First-principles data

formula	symmetry	system	method	result
Hf2Sn2S7Se	Cm	+3% uniaxial strain along [001]	r2SCAN	largest S–ligand distance in the first coordination shell 2.652 angstrom; ⟨ε⊥⟩ -0.710 %
SrCuOS	Pm, monoclinic	-3% uniaxial strain along [100]	LDA	largest S–ligand distance in the first coordination shell 2.568 angstrom; ⟨ε⊥⟩ 1.178 %
SnPtS4	C2/m, monoclinic	+1.5% biaxial strain in the (001) plane	PBE+D3(BJ)	largest S–ligand distance in the first coordination shell 2.578 angstrom; out-of-plane strain ε⊥ for the (001) orientation -0.616 %
Mo2SSe3	Imm2	+1% biaxial strain in the (010) plane	r2SCAN+D3(BJ)	largest S–ligand distance in the first coordination shell 2.424 angstrom
ordered MoS0.25Se0.25Te1.5	Pm, monoclinic	-1.5% uniaxial strain along [010]	rev-vdW-DF2	largest S–ligand distance in the first coordination shell 2.432 angstrom; ⟨ε⊥⟩ 0.311 %
ZrPtS4	P2/m, monoclinic	-1% biaxial strain in the (100) plane	PBE+D3(BJ)	largest S–ligand distance in the first coordination shell 2.546 angstrom; out-of-plane strain ε⊥ for the (100) orientation 0.823 %
Mo2S3Se	C2/m	+1.6% biaxial strain in the (100) plane	PBE+D3(BJ)	largest S–ligand distance in the first coordination shell 2.416 angstrom; out-of-plane strain ε⊥ for the (100) orientation -0.578 %
TaMo3S8	Imm2, orthorhombic	-0.5% uniaxial strain along [001]	PBE+D3(BJ)	largest S–ligand distance in the first coordination shell 2.437 angstrom; ⟨ε⊥⟩ 0.090 %
orthorhombic FeS2	-	+1.6% uniaxial strain along [001]	PBE	largest S–ligand distance in the first coordination shell 2.262 angstrom; ⟨ε⊥⟩ -0.335 %
Mo4S5Se3	Cm	-3.6% biaxial strain in the (100) plane	PBE+D3(BJ)	largest S–ligand distance in the first coordination shell 2.384 angstrom; out-of-plane strain ε⊥ for the (100) orientation 1.405 %
Nb3V3S8	Pm	+2.4% biaxial strain in the (100) plane	PBEsol	largest S–ligand distance in the first coordination shell 2.707 angstrom; out-of-plane strain ε⊥ for the (100) orientation -1.928 %
Pb6S3Se2Te	P2/m, monoclinic	-2% uniaxial strain along [100]	PBEsol	largest S–ligand distance in the first coordination shell 3.050 angstrom; ⟨ε⊥⟩ 0.666 %